{"compound": "AlYSn₂", "space_group": "I4/mmm", "system": "constrained to the MgYSn₂ lattice", "method": "DFT-HSE06", "D(E) averaged from about 0.2 eV below to about 0.2 eV above E_F [states/eV per atom]": 0.375, "average Fermi velocity [10⁵ m/s]": 8.603}